* a-GeSe2, reaction Ge-Se + H2 → Ge-H + H-Se of one molecule with one Ge-Se bond, one scissile bond of 2.56 Å selected for a low-lying transition state, with 2 Se around the target Ge and 2 Ge around the leaving Se, whose other bond is at 111° to it: r2SCAN+rVV10 (remark: a learned potential made the glass) zero-point vibrational energy correction for the pre-reactive complex with respect to the separated molecule and glass 0.10 eV
* a-In–Ga–Zn–O with cation ratio In:Ga:Zn = 3:1:1, H atom (neighbours Zn at 1.63 Å (which has 3 O), In at 2.26 Å (5 O); nearest O at 2.58 and 2.77 Å) at interstitial H (charge -1; as H on metal; nearest metals Zn at 1.6 Å, In at 2.3 Å, In at 2.6 Å, Zn at 3.7 Å and Ga at 3.7 Å): HSE06 on r2SCAN geometries (remark: such values missed their lab check, which had only other elements; a learned potential made the glass; usually not the lowest form at this charge; includes a lasting rearrangement of the glass) C_Q (e²qQ/h) of ²H 0.058 MHz, asymmetry parameter of the nuclear quadrupole interaction 0.26
* monoclinic HfO2 (P21/c), Tc on Hf's site, charge -1, spin 1, about C1 symmetry, nucleus: Hf with 7 O at 2.04 to 2.24 Å, 3.15 Å from the atom with the most spin: r2SCAN on HSE06 geometries (remark: hardly checked against measurements for such a metal; the isotropic part lacks core polarization) isotropic component of the ¹⁷⁷Hf hyperfine tensor 10.5 MHz, axial part (A∥ − A_iso)/2 of the ¹⁷⁷Hf hyperfine tensor -0.27 MHz
* amorphous In-Ga-Zn oxide (In:Ga:Zn = 1:2:1), O atom (bonded to 2 Ga and 1 Zn; to 3 Ga and 1 Zn without the defect; 2.82 Å from the defect) at an O vacancy (charge 0; the missing O was bonded to 1 In and 2 Ga; nearest metals Ga at 1.5 Å, Ga at 1.6 Å, In at 2.3 Å, Zn at 2.9 Å and Zn at 2.9 Å): LAK on r2SCAN geometries (remark: such values missed their lab check; a learned potential made the glass) C_Q (e²qQ/h) of ¹⁷O 3.70 MHz
* alpha-cristobalite SiO2 (101) surface carrying 4.9 × 10¹⁴ single silanols/cm², band of the O-H stretch of OH bonded to Si (one mode per cell) at the reacting site before the step O-Hf(C5H5)(OH)2* + H2O → O-Hf(OH)3* + CpH (earlier: HfCp(NMe2)3 binds at O-H and loses NMe2 as HNMe2, then H2O replaces the grafted group's NMe2 with OH, releasing HNMe2 (twice)), 1.6 nm² supercell: rev-vdW-DF2 (remark: such values missed their lab check in r2SCAN+rVV10) harmonic vibrational wavenumber ν̃ 3635 cm^-1
* 4H-SiC (P63mc), Be on Si's site next to Be on Si's site, in its lowest form at each charge: DD-r2SCAN (remark: not checked against measurements) relaxation volume of the defect with charge 0 -0.2 Å^3, strain derivative of the formation energy in charge state 0 under tensile biaxial strain in the (001) plane 88 meV/%, dE_f/dε for uniaxial stress ∥ [100] (ε > 0 in tension, q = 0, min. over orientations) -2 meV/%, dE_f/dε for uniaxial stress ∥ [100] (ε > 0 in tension, q = 0, max. over orientations) 63 meV/%
* dimerized Si(100)-(2×1) with one terminal Si-H bond per dimer atom, etch step Br2(g) → Br (on a further Si and a further Si) + Br (on a further Si), with the surface's Si-Si parted (the first reaction of Br2 near the Si-Si back bond of (*Si)2SiBr2; once the site has reacted with 1 HBr), 1.18 nm² supercell: r2SCAN+rVV10 (remark: so low a frequency is only rough) ν_imag(TS) (lower bound) 43 cm^-1
* amorphous AlF3, ligand transfer F* + Sn(acac)2 → acac* + SnF(acac), which hands acac to a top Al atom (originally bonded to 5 F), surface unit cell of 1.39 nm²: r2SCAN+rVV10 (remark: one site of one small amorphous model) new oxygen–aluminum bond length in the product 1.77 Å
* rearranged form of amorphous Si3N4 with F and NH, after adsorbing 6.9 HF per nm², removal of one surface atom as SiF4(g), surface unit cell of 1.16 nm²: RPBE//r2SCAN+rVV10 (remark: not checked against measurements; a rebuilt layer, which a real surface needn't reach; an upper bound; one patch of a glass that a learned potential made) ΔE_removal at the most favorable site found, with any ligands drawn from the surface 2.62 eV
* otherwise H-passivated Si(110) surface, reaction GeH3* → GeH* + H2(g) (elimination from an adsorbed fragment; the group's H leaves with one of its own H atoms) at two bonded surface atoms (Ge-GeH3 and Ge-H), surface cell area 1.25 nm²: transition-state theory on ωB97M-V//r2SCAN+rVV10 with a CCSD(T) cluster correction (remark: not checked against measurements; a higher saddle may lie on the way; the surface rearranged as it relaxed) log10 k (k in s⁻¹) at 400 °C -0.5, log10 k (k in s⁻¹) at 600 °C 2.7, log10 k (k in s⁻¹) at 800 °C 4.7, log10 k (k in s⁻¹) at 1000 °C 6.1
* B2Ta (P6/mmm), Ca diffusing by the vacancy mechanism, occupying the Ta lattice site, associated with a missing Ta atom: r²SCAN (remark: this method missed its lab check; the ideal crystal is unstable in this method) diffusion activation energy at constant vacancy concentration 6.42 eV
* initially bare diamond(100), with symmetric dimers (2×1), after adsorbing 7.9 HF per nm², removal of one surface atom as CF2(g), surface unit cell of 1.01 nm²: HSE06//r2SCAN+rVV10 (remark: not checked against measurements; an upper bound; r2SCAN+rVV10's magnetism here may be an artefact) ΔE_removal at the most favorable site found, with any ligands drawn from the surface 8.54 eV